{"compound": "Ni3Zn3Ga", "space_group": "R-3m, #166", "system": "point defect Hg_Ga, substitution level 1/4", "method": "DFT-LDA", "remark": "doubtful: it includes the strain energy of another functional's geometry", "ΔE_sub [eV]": 0.96}
{"compound": "(100) In4PAs3 surface", "space_group": "Pmn21, #31", "system": "slab thickness = 8.5 Å", "method": "r2SCAN meta-GGA", "E_vac − E_CBM [eV]": 3.94}